With r2SCAN ΔSCF, we obtain for an N atom (bonded to 6 Ti at 2.13 to 2.17 Å; 3.0 Å from the defect's centre; 3.5 Å into the electrode from the electrode's outer plane that the polarization points away from) at an N vacancy (3.5 Å into the electrode from the electrode's outer plane that the polarization points towards) in a stack of orthorhombic Hf0.5Zr0.5O2 between TiN(111) electrodes with 5.6 more O per nm² (remark: atoms' shifts narrowly missed their lab check; one small model of the interface; the oxide has a head-to-head domain wall) a N 1s XPS peak position in binding energy (EF = 0, calibrated to one measured peak) of 397.02 eV and a shift in the nitrogen 1s binding energy from its average in the interior of the electrode in the structure without the defect of 0.04 eV.

With G0W0@ωB97X-D3(BJ)//ωB97X-D3(BJ), we obtain for gaseous AsH(tBu) (name: (tert-butyl)hydridoarsenic) (remark: not checked against measurements) a binding energy of occupied level 7 counted down from the HOMO, degenerate levels counted once of 13.3 eV, a binding energy of occupied level 8 counted down from the HOMO, degenerate levels counted once of 13.9 eV, a binding energy of occupied level 9 counted down from the HOMO, degenerate levels counted once of 15.2 eV, a binding energy of occupied level 10 counted down from the HOMO, degenerate levels counted once of 15.4 eV, a binding energy of occupied level 11 counted down from the HOMO, degenerate levels counted once of 17.5 eV and a binding energy of occupied level 12 counted down from the HOMO, degenerate levels counted once of 19.5 eV.

With r2SCAN, we obtain for Pca2₁ Hf0.5Zr0.5O2 with 3.12% Zn on cation sites, compensated by vacancies on 1.56% of O sites (clamped to the polar phase's (001) plane at 0% biaxial strain, in its own lowest orientation, one quasi-random Zr16Hf15ZnO63 cell) (remark: not checked against measurements) a minimum pseudocubic lattice parameter of 5.049 Å, a median of the three pseudocubic lattice parameters of 5.090 Å and a longest edge of the pseudocubic cell of 5.260 Å.

Calculations on gaseous Sb(vinyl)2 (name: divinylantimony) with binary-encounter-Bethe (BEB) theory on G0W0 levels//ωB97X-D3(BJ) (remark: not checked against measurements) yield a total electron ionization cross section at 8 eV of 0.133 Å², a total electron ionization cross section at 10 eV of 0.634 Å², a total electron ionization cross section at 12 eV of 1.88 Å², a total electron ionization cross section at 15 eV of 4.01 Å², a total electron ionization cross section at 20 eV of 7.55 Å² and a total electron ionization cross section at 30 eV of 12.3 Å².